NaNbO2 (R3m) | GGA-PBEsol | ⟨ε∞⟩: 7.939 | n∞ (orientational average): 2.818
CdZnHg4Se4Te2 (Cm, No. 8), P = 4 GPa | r²SCAN (remark: doubtful: so small a gap may close between the k-points) | theoretical bandgap energy: 0.08 eV
cubic perovskite CsHgF3 (Pm-3m), -3.6% biaxial strain in the (111) plane, other dimensions held | r²SCAN | nearest-neighbor distance averaged over all atoms: 2.422 Å | distance from cesium to the closest atom in its first coordination shell: 3.134 Å | d_max from Cs to its first coordination shell: 3.212 Å
CdHgZn3S5 (R3m, No. 160) | SG4 | E_f: -0.55 eV per atom